Calculated properties

Crystal	Space group	Case	Functional	Result
orthorhombic SrPtS3	Pnma, #62	-	r2SCAN meta-GGA	average Bader volume of Sr 17.8 Å3; average Bader volume of Pt 16.2 Å3; average Bader volume of S 23.2 Å3
tetragonal FeTiWO6	P4_2nm, #102	-	r²SCAN+U	enthalpy of formation -2.43 eV atom⁻¹
orthorhombic TaNbB3	Cmcm, #63	-	r2SCAN meta-GGA	Im ε_inter at ħω = 0.5 eV 86; Im ε_inter at ħω = 0.75 eV 59; Im ε_inter at ħω = 1 eV 46; Im ε_inter at ħω = 1.25 eV 28; Im ε_inter at ħω = 1.5 eV 22; Im ε_inter at ħω = 2 eV 18
YSF	Pnma	-	r2SCAN meta-GGA	mean net atomic charge of Y from Bader analysis 2.20 e; mean net atomic charge of S from Bader analysis -1.37 e; mean net atomic charge of F from Bader analysis -0.83 e
tetragonal ordered ScGa0.2Al0.8	P4/mmm, #123	-	r2SCAN meta-GGA	shortest Sc–Ga bond length 2.89 Å; shortest Sc–Al bond length 2.91 Å
tetragonal Sr2LaSnO	P4/mmm, #123	-	r²SCAN+rVV10	bulk modulus B_0 60 GPa
triclinic MoTe2Se2Br	P-1, #2	-	r²SCAN+rVV10	calculated direct gap E_g^dir 1.29 eV; calculated energy gap including spin-orbit interaction 1.15 eV
CaMoSbO6	C2/c	121Sb Mössbauer spectrum	r2SCAN meta-GGA	Sb isomer shift relative to InSb 7.02 mm/s; e²qQ for Sb 5.72 mm/s; electric field gradient (EFG) V_zz at antimony nuclei -13.0 ×10²¹ V/m²; electric field gradient asymmetry η at the antimony nucleus 0.38
tetragonal CeHg2F8	I-42m, #121	-	r2SCAN meta-GGA	F 2p orbital occupancy per atom 5.6; VBM-referenced center of mass of the occupied F 2p partial DOS -2.23 eV
Pd4Si	P4/nbm	-	r2SCAN meta-GGA	Pd 4d orbital occupancy per atom 9.3; E_F-referenced center of mass of the occupied Pd 4d partial DOS -2.96 eV; Si 3p orbital occupancy per atom 2.5; E_F-referenced center of mass of the occupied Si 3p partial DOS -4.75 eV
CaVP2O7	P-1	-	r²SCAN+U	electron density-of-states effective mass 0.55 m₀; effective density of states for electrons at T = 300 K 1e+19 per cm³; energy distance to the next-lowest conduction band with the same spin orientation 0.27 eV; hole density-of-states effective mass 22 m₀; valence band effective density of states N_v at 300 K 2.7e+21 per cm³; energy offset ΔE to the next same-spin valence band 0.00 eV
ZnTiF6·6H2O	R-3	-	r²SCAN+rVV10	Zn 3d orbital occupancy per atom 10; VBM-referenced center of mass of the occupied Zn 3d partial DOS -2.77 eV; Ti 3d orbital occupancy per atom 1.7; VBM-referenced center of mass of the occupied Ti 3d partial DOS -4.25 eV; O 2p orbital occupancy per atom 5.1; VBM-referenced center of mass of the occupied O 2p partial DOS -3.43 eV
HgCdF5	C2/c	-	r2SCAN meta-GGA	distance to the convex hull 84 meV per atom; cohesive energy (E_coh) 2.56 eV atom⁻¹; theoretical density 5.76 g/cc; E_form (SOC) -1.717 eV atom⁻¹
monoclinic La2CoRhO6	C2/m, #12	-	r²SCAN+U	site-resolved magnetic moment (Co) 2.62 μB; site-resolved magnetic moment (Rh) 0.57 μB
cubic perovskite caesium calcium hydride	-	-	r2SCAN meta-GGA	distance to the convex hull 6 meV per atom; cohesive energy (E_coh) 2.46 eV atom⁻¹; theoretical density 3.00 g/cc
orthorhombic RbLiPaS3	Cmcm, #63	-	r²SCAN+rVV10	enthalpy of formation -1.78 eV atom⁻¹
K2TlRh3F12	R-3m	-	r2SCAN meta-GGA	K 3p orbital occupancy per atom 6.0; VBM-referenced center of mass of the occupied K 3p partial DOS -12.09 eV; Tl 6s orbital occupancy per atom 1.9; VBM-referenced center of mass of the occupied Tl 6s partial DOS -2.32 eV; Tl 6p orbital occupancy per atom 0.4; VBM-referenced center of mass of the occupied Tl 6p partial DOS -3.86 eV
hexagonal CuSe2 (copper diselenide)	P6_3/mmc, #194	-	r2SCAN meta-GGA	electric field gradient (EFG) V_zz at copper nuclei -0.55 ×10²¹ V/m²; electric field gradient asymmetry η at the copper nucleus 0.00; absolute value of the nuclear quadrupole coupling constant of copper 2.92 MHz; highest Cu NQR frequency 1.46 MHz; electric field gradient (EFG) V_zz at selenium nuclei 36.8 ×10²¹ V/m²; electric field gradient asymmetry η at the selenium nucleus 0.00
tetragonal Rb2Cu2CrS4	P4_2/mcm, #132	-	r2SCAN meta-GGA	shortest Cr–S bond length 2.21 Å; shortest Cu–S bond length 2.33 Å; shortest Rb–S bond length 3.44 Å
rhombohedral La4Cd2TlIn	R-3m, #166	-	r2SCAN meta-GGA	highest In NQR frequency 0.251 MHz
tetragonal Pd6GaGe	I-42m, #121	-	r2SCAN meta-GGA	Ge 4s orbital occupancy per atom 1.4; E_F-referenced center of mass of the occupied Ge 4s partial DOS -9.05 eV; Ge 4p orbital occupancy per atom 2.5; E_F-referenced center of mass of the occupied Ge 4p partial DOS -4.40 eV
monoclinic VMo2S4	C2/c, #15	-	r2SCAN meta-GGA	electron density-of-states effective mass 4.4 m₀; effective density of states for electrons at T = 300 K 2.3e+20 per cm³; energy distance to the next-lowest conduction band with the same spin orientation 0.00 eV; effective mass of a hole (m*_h) 1.6 m₀; hole density-of-states effective mass 2.0 m₀; valence band effective density of states N_v at 300 K 6.9e+19 per cm³
orthorhombic Ag3NbSe2S2	Cmm2, #35	-	HSE06 hybrid DFT	calculated direct gap E_g^dir 2.69 eV; calculated energy gap including spin-orbit interaction 2.27 eV
hexagonal Y3Mg3IrPt2	P-62m, #189	-	r2SCAN meta-GGA	R at λ = 450 nm 45 %; R at λ = 550 nm 54 %; R at λ = 633 nm 62 %; R at λ = 650 nm 62 %